Calculated properties

Within HISS, Hf2ZrTiN4 in #166 is found to have a density of states within about 0.4 eV of the Fermi level of 0.269 states/eV per atom.
Neutral antisite cobalt on the magnesium sublattice (Co_Mg) in MgCo6GaC2 in #225 (40 atoms/cell) was studied in HSE06 hybrid DFT, where its density of states within about 0.4 eV of the Fermi level equals 0.279 states/eV per atom, its spin polarisation near the Fermi level equals -8.97 % and its largest spin moment on one atom equals 2.490 μB.
A substitutional iron impurity at the platinum site (Fe_Pt) (next to 5 Se and 1 Te) in Ti2Pt2Se7Te in #6 (1 out of 4) was studied in v2-sregTM, where its density of states within about 0.4 eV of the Fermi level equals 0.441 states/eV per atom, its spin polarisation near the Fermi level equals -14.08 %, its net spin moment of the cell equals 1.739 μB and its largest spin moment on one atom equals 1.688 μB.
Ba8Sr2Ca in #2 was studied in DFT (PBEsol), where its density of states within about 0.4 eV of the Fermi level equals 1.438 states/eV per atom.
SrCa3Ru2Ga2 in #8 was studied in r2SCAN meta-GGA, where its density of states within about 0.4 eV of the Fermi level equals 0.636 states/eV per atom and its energy of mixing from Sr2RuGa and Ca2RuGa in the R3m structure equals 2.015 meV/atom.
A substitutional platinum impurity at the copper site (Pt_Cu) in La2Rh3CuAl4 in #115 (1 out of 4) was studied in r2SCAN meta-GGA, where its density of states within about 0.4 eV of the Fermi level equals 0.681 states/eV per atom.
Within r2SCAN meta-GGA, a neutral C vacancy (next to 3 Nb and 3 V) in Nb4VC2N3 in P3m1 (40-atom cell) is found to have a density of states within about 0.4 eV of the Fermi level of 0.438 states/eV per atom.
A substitutional lead impurity at the platinum site (Pb_Pt) in Pt2Si3 in #194 (6.25% Pb substitution) was studied in OFR2, where its density of states within about 0.4 eV of the Fermi level equals 0.278 states/eV per atom.
Neutral antisite palladium on the cobalt sublattice (Pd_Co) in CaCoPdGe2 in #119 (25 atoms/cell) was studied in r2SCAN+rVV10, where its density of states within about 0.4 eV of the Fermi level equals 0.454 states/eV per atom, its spin polarisation near the Fermi level equals 0.86 %, its net spin moment of the cell equals 5.418 μB and its largest spin moment on one atom equals 1.367 μB.
A substitutional boron impurity at the carbon site (B_C) (next to 3 V and 3 Zr) in Zr3VIn2C2 in #156 (1 out of 8) was studied in HISS (remark: doubtful: the cells may be in different spin or electronic states, so their differences needn't come from the stated change), where its density of states within about 0.4 eV of the Fermi level equals 0.228 states/eV per atom and its net spin moment of the cell equals 3.848 μB.
Within DFT (PBEsol), a neutral vacancy on the germanium sublattice (V_Ge) (site 3 of 5) in Ba7Al4Ge9 in #42 (40 atoms/cell) is found to have a density of states within about 0.4 eV of the Fermi level of 0.384 states/eV per atom.
Within r2SCAN meta-GGA, MgY2N in #194 is found to have a density of states within about 0.4 eV of the Fermi level of 0.823 states/eV per atom.
Within HSE06 hybrid DFT, Au substituting for Cu (next to 3 Cu and 9 Pt) in Pt2Cu in P3m1 (1 in 12) is found to have a density of states within about 0.4 eV of the Fermi level of 0.515 states/eV per atom.
A substitutional tungsten impurity at the aluminum site (W_Al) (site 2 of 2) in D022 VAl3 in #139 (6.67% W substitution) was studied in DFT (PBEsol), where its density of states within about 0.4 eV of the Fermi level equals 0.539 states/eV per atom.
A substitutional gallium impurity at the zinc site (Ga_Zn) (site 1 of 3) in Mg3La2Zn3 in #160 (1 out of 12) was studied in r2SCAN meta-GGA, where its density of states within about 0.4 eV of the Fermi level equals 0.408 states/eV per atom.
Mo2Co3Si4 in #44 was studied in DFT-LDA, where its density of states within about 0.4 eV of the Fermi level equals 0.685 states/eV per atom.
A substitutional gallium impurity at the cobalt site (Ga_Co) (site 2 of 2) in orthorhombic Co2Si (1 out of 16) was studied in DFT (PBEsol), where its density of states within about 0.4 eV of the Fermi level equals 0.871 states/eV per atom, its spin polarisation near the Fermi level equals -10.17 %, its net spin moment of the cell equals 4.095 μB and its largest spin moment on one atom equals 0.414 μB.
Within TM, Rh2PtCuAl8 in #21 is found to have a density of states within about 0.4 eV of the Fermi level of 0.407 states/eV per atom.
Within HSE06 hybrid DFT, a substitutional tantalum impurity at the zirconium site (Ta_Zr) (site 1 of 2) in HfZr6In in #187 (8.33% Ta substitution) is found to have a density of states within about 0.4 eV of the Fermi level of 0.652 states/eV per atom.
Within DFT (PBEsol), MnFeSn4 in #97 is found to have a density of states within about 0.4 eV of the Fermi level of 0.628 states/eV per atom, a spin polarisation near the Fermi level of -30.54 % and a largest spin moment on one atom of 2.190 μB.
Within r2SCAN meta-GGA, neutral antisite manganese on the cobalt sublattice (Mn_Co) (next to 6 Fe and 2 Mn) in MnFe5Co6 in #71 (24 atoms/cell) is found to have a density of states within about 0.4 eV of the Fermi level of 0.340 states/eV per atom, a spin polarisation near the Fermi level of -18.54 %, a net spin moment of the cell of 58.09 μB and a largest spin moment on one atom of 3.412 μB.
A substitutional rhodium impurity at the silicon site (Rh_Si) in FeSi2 in #123 (1 out of 16) was studied in DFT-LDA, where its density of states within about 0.4 eV of the Fermi level equals 0.435 states/eV per atom.
Within HSE06 hybrid DFT, the neutral lanthanum self-interstitial (La_i) in LaPd4Al in #65 (36 atoms/cell) is found to have a density of states within about 0.4 eV of the Fermi level of 0.361 states/eV per atom.
Neutral antisite silver on the copper sublattice (Ag_Cu) in Pd3AgCu2 in #123 (24 atoms/cell) was studied in DFT (PBEsol), where its density of states within about 0.4 eV of the Fermi level equals 1.024 states/eV per atom.